DFT results

According to DFT-r2SCAN, hafnium nitride in P63/mmc, No. 194 has a formation energy of -1.86 eV per atom. When HfN (Fm-3m) is measured, the formation enthalpy is -369.3 kJ/mol (298 K).